With r²SCAN, we obtain for Ca4Cu5Si3 in Cm a Ca 3d contribution to N(E$_F$) in states per eV per Ca atom of 0.29, a Cu 3d contribution to N(E$_F$) in states per eV per Cu atom of 0.057 and a Si 3p contribution to N(E$_F$) in states per eV per Si atom of 0.28.
With r2SCAN+U, we obtain for cesium copper nickel fluoride (Cs$_2$Cu$_3$NiF$_{10}$) in P-1 a convex hull distance ΔE$_{hull}$ of 0.0 meV atom⁻¹ and a mass per unit volume of 4.78 g/cc.
Calculations on TiCoNiZn in F-43m with r²SCAN yield a shortest Co–Zn distance of 2.52 Å, a shortest Ti–Co distance of 2.52 Å and a shortest Ti–Ni distance of 2.52 Å.
Calculations on FeVO$_4$ (ferric vanadate) in I-4 with r2SCAN+U yield a Fe 3d orbital occupancy per atom of 5.6, a mean energy of the filled iron 3d states measured from the valence band edge of -4.89 eV, a V 3d orbital occupancy per atom of 2.9, a mean energy of the filled vanadium 3d states measured from the valence band edge of -2.93 eV, an O 2p orbital occupancy per atom of 4.9 and a mean energy of the filled oxygen 2p states measured from the valence band edge of -1.94 eV.
Calculations on intermetallic CaAu$_2$In$_2$ in P2$_1$/m with r²SCAN yield an imaginary dielectric function ε$_2$ (interband only) at 3 eV of 9.4 and an imaginary dielectric function ε$_2$ (interband only) at 5 eV of 4.0.
Calculations on ordered Ba$_{0.5}$Sr$_{2.5}$Mg$_2$ in P4/mmm with r²SCAN yield a compression modulus of 16 GPa.
Calculations on Ti$_2$CoIr$_2$CuIn$_2$ in P-4m2 with r²SCAN yield a resistivity × MFP, worst axis of 15.2 ×10⁻¹⁶ Ω m².
Calculations on sodium indium neptunium chloride (Na$_2$InNpCl$_8$) in P-1 with r2SCAN+rVV10 shifted to the HSE06 gap yield a n (λ = 589 nm, E at 32° to a) of 1.73, a refractive index for 589 nm light polarised at an angle of 40° to the b-axis of 1.79 and a n at 589 nm along the indicatrix axis 21° from the crystallographic c axis of 1.84.
Calculations on Ba2PdAl in R3m with r2SCAN+rVV10 yield a volume scaling exponent of the magnetic moment of -1.57 and a bulk modulus B of 15.1 GPa.
Calculations on Cs3USe4 in P2/c, No. 13 with r2SCAN+rVV10 yield an average net Bader charge per Cs atom of 0.78 e, an average net Bader charge per U atom of 2.02 e and an average net Bader charge per Se atom of -1.09 e.
Calculations on calcium indium nitride (CaInN) in P4/nmm with r²SCAN yield a cell volume per atom of 18 Å^3/atom.
Calculations on intermetallic CaPd$_5$In$_2$ in Immm with r²SCAN (remark: elastically unstable) yield a mass per unit volume of 8.77 g/cc.